Calculated properties

Crystal; Symmetry; Case; Theory; Remark; Result
hydroxylated (-111) surface of monoclinic ZrO₂, with 4.5 bridging OH groups per nm²; -; "reaction [C5H7O2]* + MoO2Cl2 → Cl* + [C5H7O2]MoO2Cl* at a full inhibitor layer of acetylacetone (enol) (bound by Hacac + OH* → C5H7O2* + H2O; 3.0 per nm²), 1.33 nm² cell, gas at 10 Pa"; transition-state theory on HSE06-D3(BJ)//r2SCAN+rVV10; "not checked against measurements; an unconfirmed saddle; the product can fall back, so it assumes a further step that takes 1 s; with estimated vibrations"; "log10 of the site-normalized net reaction rate in s⁻¹ at 250 °C, with competing channels neglected -8.3; log10 of the site-normalized net reaction rate in s⁻¹ at 400 °C, with competing channels neglected -9.7; log10 of the site-normalized net reaction rate in s⁻¹ at 550 °C, with competing channels neglected -10.6"
gaseous SiCl3(NSi2H6); -; name: trichloro(disilylamino)silane; binary-encounter-Bethe (BEB) theory on Hartree-Fock orbitals with an ωB97M-V threshold; not checked against measurements; "Maxwellian electron-impact ionization rate coefficient at Te = 2 eV 2.7e-16 m³/s; Maxwellian electron-impact ionization rate coefficient at Te = 3 eV 2.9e-15 m³/s; Maxwellian electron-impact ionization rate coefficient at Te = 5 eV 2.3e-14 m³/s; Maxwellian electron-impact ionization rate coefficient at Te = 10 eV 1.3e-13 m³/s"
Zn atom inserted into amorphous TiO₂; -; charge +2, mean over cells' lowest sites; r2SCAN meta-GGA; "this method missed its lab check; a learned potential made the glass"; minimum interatomic distance to Zn 1.98 Å
β-Si₃N₄(0001) slab carrying 6.0 OH and 6.0 NH surface groups per nm²; -; (cyclopentadienyl)trimethoxohafnium adsorbed, 1.50 nm² cell; r2SCAN+rVV10; the slab has a lower form; "shortest adsorbate–surface Hf–O distance (Hf of the adsorbate, O of the surface) 2.34 Å; shortest adsorbate–surface O–H distance (O of the adsorbate, H of the surface) 1.72 Å; maximum relative elongation of the molecule's Hf–O bonds on adsorption 5 %; net Bader charge on the adsorbed molecule 0.04 e"
perovskite cell of 8 SrTiO₃ units with 4 of its strontium atoms replaced by barium; -; one quasi-random cell, (001) film at +1% biaxial strain, space group Ama2, pseudocubic axes a ≤ b, single domain at 0 K and fixed strain; DFT (PBEsol); "the same calculation in r2SCAN+rVV10 missed its lab check; for one orientation of the dopants; the cell is polar, so this may be a frozen ferroelectric's response; omits the quantum motion that keeps real SrTiO3 non-polar"; "effective dielectric constant perpendicular to the film plane over a ±1 MV/cm field range 167; out-of-plane induced polarization at 1 MV/cm 14.73 μC/cm²; energy density ∫E dP on charging to 1 MV/cm along the surface normal 5.68 J/cm³"
3C-SiC; -; 300 K, relaxation-time approximation; r2SCAN + Boltzmann transport (3- and 4-phonon and isotope scattering); -; "frequency up to which the spectral thermal conductivity integrates to 10% of κ_lat 1.4 THz; frequency up to which the spectral thermal conductivity integrates to 50% of κ_lat 5.4 THz; frequency up to which the spectral thermal conductivity integrates to 90% of κ_lat 11 THz"
SiCH₂CHCH₂* → CH₂CHCH₂* + Si* on the Ni/Si-terminated NiSi(111) surface; -; -; rev-vdW-DF2; "not checked against measurements; a pose that displaces a surface atom is lower"; ΔE of reaction with adsorbates at infinite separation -0.86 eV
cubic diamond (C); -; defect pair of aluminum at a substitutional site and a hydrogen interstitial defect, in its lowest form at each charge; DD-r2SCAN; the pair may not be bound; "lowest principal value of the defect elastic dipole, q = -1, Fermi energy at the valence-band maximum (expansion positive) 32.0 eV; median eigenvalue of Pij for q = -1 and EF = Ev (positive = lattice expansion) 35.4 eV; largest principal value of the elastic dipole tensor in charge state -1 with the Fermi level at the VBM (positive for lattice expansion) 65.3 eV"
the gas-phase dissociative ionization e⁻ + BH(NMe3) → B(NMe3)⁺ + H + 2 e⁻; -; -; PBE0-D3(BJ)//ωB97X-D3(BJ); "not checked against measurements; a ground state's spin is unsure"; reaction threshold energy from thermochemistry at 0 K 8.81 eV
HfO₂/SiO₂/(110) Si heterostructure; -; "Si atom (bonded to 4 O at 1.61 to 1.63 Å; 2.4 Å into the amorphous SiO2 from the Si/SiO2 interface at the channel's lower face) in a stack"; HSE06 ΔSCF; "atoms' shifts narrowly missed their lab check; one small model of the interface; the frozen core made Si's shifts 12% too large in test molecules; includes this model's interface dipole"; Si 2p CLS vs. mean BE inside the Si 3.20 eV
quartz (SiO₂); P3₂21; boron interstitial defect, in its lowest form at each charge; HSE06 hybrid DFT; not checked against measurements; "ΔV_rel (q = +1, EF = EV) 22.0 Å^3; relaxation volume of the defect with charge +1, electron chemical potential at the CBM 38.8 Å^3; linear strain dependence of the formation energy under in-plane biaxial tension on (001), defect charge +1, Fermi level pinned at the valence band edge -56 meV/%; minimum ∂E_form/∂ε over orientations, uniaxial tension along [100] with lateral relaxation, charge state +1, Fermi level at Ev -136 meV/%; upper limit over orientations of the formation energy vs. tensile strain slope, uniaxial stress along [100], charge +1, Fermi energy at the valence band edge 30 meV/%"
aqueous conversion of [MoO3(H2SiO4)]²⁻ (tetrahedral, singlet, ligand bound by 1 O, protonated at O ×2) to [MoO3(H3SiO4)(OH)]²⁻ (trigonal bipyramidal, singlet, ligand bound by 1 O, protonated at O ×3); -; "balanced by liquid water; ligand, in any protonation state: silicate"; r2SCAN-D4/SMD//B3LYP-D4 with no outer waters; not checked against measurements; standard free energy change ΔG° at 25 °C 3.4 kJ/mol